Calculated properties

AuAg₂Li₃At₆ (space group P31m, No. 157) was studied in AM05 (remark: doubtful: it includes the strain energy of another functional's geometry), where its mixing energy relative to LiAgAt₂ and LiAuAt₂ in the P3m1 structure equals 2.354 meV/atom.